According to r²SCAN, tetragonal Au$_{4}$Sn$_{3}$ in I4/mmm has a density ρ of 12.18 g/cc, an average nearest-neighbor distance of 2.916 angstrom, a lattice parameter along the a axis of 3.623 angstrom, a unit-cell parameter c of 23.78 angstrom and an average distance from the Sn site to its 10 nearest neighbors of 3.195 angstrom.
According to HSE, cubic CoRh$_{7}$ in Fm$\bar{3}$m (remark: not the ground state) has a N(E) within ~0.2 eV of E$_{F}$ of 0.675 states/eV per atom, a spin polarization P close to the Fermi level of 4.83 %, an arithmetic mean of the Voigt and Reuss shear moduli of 153.1 GPa, an E$_{VRH}$ of 384.5 GPa, a C$_{11}$ of 410.7 GPa and a C$_{12}$ of 188.2 GPa.
According to r2SCAN+rVV10, monoclinic YCuAl in C2/m has a N(E) within ~0.2 eV of E$_{F}$ of 0.573 states/eV per atom.
At the r²SCAN level, monoclinic Mg$_{3}$Nb$_{2}$O$_{8}$ in C2/m shows a lowest optical phonon frequency at Γ (imaginary shown as negative) of 124.6 cm^-1, a mean clamped-ion dielectric constant of 3.457 and a static refractive index n(0) averaged over directions of 1.859.